fluorinated monoclinic HfO2(-111), with 18.3 F per nm², surface F atom (bonded to Hf, and to Hf of the adsorbate; 0.5 Å above the adsorbate-free surface's top heavy atom) beside intact adsorbed HfCp(NMe2)3, coverage 0.76 per nm² / PBEsol ΔSCF on r²SCAN+rVV10 geometries (remark: its lab check passed, but had no case like this; the surface is metastable, as it has a lower form; a bond of the surface opens) / F 1s binding energy (referenced to the vacuum level of the adsorbate-free surface, calibrated to one measured line): 692.46 eV